baddeleyite-type hafnium(IV) oxide, (v_{O} + Sn_{Hf}) complex, 3-fold Hf-coordinated O site, mean distance 2.08 Å, total magnetic moment 0 μB for q = 0 and 1 μB for q = -1 by DD-r2SCAN -> offset ΔQ of the potential energy curve minima for charge states 0 and -1 3.59 amu^½ Å, largest atomic displacement between the 0 and -1 charge states 0.37 Å